gaseous SnMe3(NH2)⁻, doublet, anion of: amidotrimethyltin
functional: ωB97X-D3(BJ)
remark: the ion is at best metastable
largest C-Sn-N angle: 164 degrees